Computed values

tetragonal Al4Pt3Sr2Ge (P-4m2, tetragonal), Ga substitutional on Ge, sublattice concentration 1/4 by HSE06 -> mean density of states in a window of roughly ±0.4 eV centred on E_F 0.400 states/eV per atom